First-principles data

Compound	Symmetry	Case	Theory	Remark	Result
tetragonal Ti4Mo	I4/m, #87	-	GGA-PBEsol	-	formation energy per atom -0.05 eV/atom
monoclinic TaMoC2	P2, #3	-	GGA-PBEsol	-	Debye temperature from elastic constants 599.9 K
trigonal Ti2MnTe6	P-3m1, #164	neutral Ti-on-Mn antisite (Ti_Mn), periodic cell with 36 atoms	HSE	-	total spin magnetic moment of the cell 10.55 μB; maximum local spin moment 3.933 μB
tetragonal Ba2ZnGa3Al4	P-4m2, #115	neutral Al-on-Ga antisite (Al_Ga) (4-fold site), vs. pure elements, 30 atoms/cell	GGA-PBEsol	-	E_f 0.31 eV
tetragonal ordered CuIn0.5Ga0.5Se2	I-4, #82	-	OFR2	-	average volume per atom 24.3 Å³ per atom
orthorhombic TiVO4(010)	Imm2, #44	7.5 Å thick film	SOGGA	-	net magnetic moment μ 0.14 μB per atom
Sr2Ag6Sn	-	(10-10) film, about 10 Å thick (on the ordered crystal's own axes), with Li for the outermost Ag	HSE	-	calculated bandgap energy 0.00 eV
tetragonal NiBi2O6	P42/mnm, #136	S-for-O substitution (S_O) (next to 1 Ni), substituted fraction x = 1/24	HSE	-	total spin magnetic moment of the cell 7.883 μB; maximum local spin moment 1.749 μB
monoclinic ordered Ta1.5Nb0.5Se1.5S1.5	Pm, #6	-	r²SCAN	-	density of states within about 0.4 eV of the Fermi energy 0.405 states/eV per atom; G_H 48.69 GPa; VRH-averaged elastic modulus E 120.6 GPa; E_mix (ref. Nb4Se3S3 and Ta4Se3S3, both Pm) -6.265 meV/atom; Voigt-Reuss-Hill Poisson ratio ν_VRH 0.239; longitudinal sound velocity v_l (polycrystalline) 4.125 km s⁻¹
tetragonal La2Pd4InGe3	P-4m2, #115	neutral Pd-on-Ge antisite (Pd_Ge) (4-fold site), vs. pure elements, 30 atoms/cell	HSE	doubtful: it includes the strain energy of another functional's geometry	E_f 0.15 eV
orthorhombic ordered Ga0.2Al0.8P0.8As0.2(100)	Imm2, #44	7.8 Å thick film	r²SCAN	-	electron affinity 4.17 eV
monoclinic NiGeP3	Cc, #9	neutral Ni monovacancy (V_Ni), vs. pure elements, 30 atoms/cell	DFT-LDA	doubtful: it includes the strain energy of another functional's geometry	E_f 2.22 eV